Computed values

- NbSn (space group I4/mmm): r2SCAN a-axis lattice constant 3.462 Å, cell parameter along the c axis 15.07 Å, theoretical density 7.785 g/cm³, nearest-neighbor distance averaged over all atoms 2.880 Å, smallest separation between any tin atom and another atom 2.915 Å
- LaY5Sc2O12 (space group P1), at 9 gigapascals: r2SCAN a-axis lattice constant 6.488 Å, cell length b 6.486 Å, cell parameter along the c axis 6.555 Å, theoretical density 5.224 g/cm³, nearest-neighbor distance averaged over all atoms 2.126 Å, minimum first-shell coordination distance d_min of Y 2.174 Å